Compound, Case, Theory, Remark, Fermi-referenced Co 2p3/2 XPS binding energy calibrated to a single measured peak [eV]
clean CoSi2(111) with the surface stacking sequence Si/Co/Si, "surface Co atom (bonded to 7 Si, and to S of the adsorbate; 0.3 Å below the adsorbate-free surface's top heavy atom) beside intact adsorbed BuSH, coverage = 0.91/nm2", PBEsol ΔSCF on r2SCAN+rVV10 geometries, "its lab check passed, but had no case like this; its calibration, in a metal, may not carry over", 778.45
clean Co(0001), "surface Co atom (bonded to H and 9 Co, and to Si of the adsorbate; 0.1 Å above the adsorbate-free surface's top heavy atom) beside reacted SiHMe3 (split into C3H9Si (on Co) and H (on Co)), coverage = 1.19/nm2", PBEsol ΔSCF on r2SCAN+rVV10 geometries, "its lab check passed, but had no case like this; its calibration, in a metal, may not carry over; other products may be lower; about the mean of a spin-split line", 778.15